MgPdWO6 in P312 by r²SCAN -> bulk modulus 133 GPa
ZnZr4N3 in P6_3/mmc, (10-12) slab by r²SCAN -> γ_surf 1.97 J m⁻²
NdCuO3 in C2/m, (111) surface by r²SCAN -> γ_surf 0.78 J m⁻²
La17CmO24Cl6 in P2/m by r²SCAN -> volumetric mass density 5.71 g/cm3, energy relative to competing phases 64 meV per atom, cohesion energy 6.60 eV/atom